First-principles data

Crystal	System	Theory	Kinetic energy of the Ru along the normal (at 13.16 fs) [eV]	Kinetic energy of the Ru along the normal (at 24.64 fs) [eV]	Kinetic energy of the Ru along the normal (at 39.64 fs) [eV]	Kinetic energy of the Ru along the normal (at 53.09 fs) [eV]	Kinetic energy of the Ru along the normal (at 70.82 fs) [eV]	Kinetic energy of the Ru along the normal (at 91.82 fs) [eV]
initially bare Ru(0001), then modified (added O: 7.9 per nm²)	recoil ejection of Ru from the surface, kick along the outward normal to the Ru atom, which has 9 Ru-Ru and 2 Ru-O bonds to the surface and lies 1.16 Å below the highest atom, 0.76 nm² cell at 0 K, one trajectory after a recoil of 11.2 eV	r2SCAN molecular dynamics	8.83	7.11	6.20	5.24	3.90	2.47